When the monoclinic Ge₂Si(100) surface [C2/m] (d_slab = 17.8 Å, hydrogen termination) is calculated with GGA-PBE, the electron affinity is 3.49 eV.